Calculations on KBi(SO4)2 [P-3] with HSE06 yield a calculated band gap of 5.90 eV.